DFT results

Compound  Space group  System  Method  Remark  Equilibrium activation energy of diffusion by Ir vacancies, from its most stable site (Ir-rich) [eV]  Equilibrium activation energy of diffusion by Ir vacancies, from its most stable site (Si-rich) [eV]
iridium monosilicide  #62  Re solute, Δμ_i ≤ 0 and vacancy E_f ≥ 0 as the only bounds on the rich limits, no limits from other compounds  DFT (r2SCAN)  this method missed its lab check  4.77  3.31